Calculated properties

## CuRaRb2 [P-3m1]
DFT-r2SCAN results
calculated band-gap energy: 0.00 eV

## MgPt3O6 [C2/m]
DFT-HSE06 results
calculated band-gap energy: 2.47 eV

## layered lithium niobite, start: r²SCAN
GW (G0W0@r2SCAN) results
calculated band-gap energy: 2.46 eV

## GaSbO4 (gallium antimonate) [Cmmm]
DFT-HSE06 results
calculated band-gap energy: 3.16 eV